DFT results

Task: estimate the DFT (r2SCAN) result for the (110) surface of InGa2Sb3 in Cmc21 (4.3 Å film).
Answer: E<sub>surf</sub> 0.4 J/m²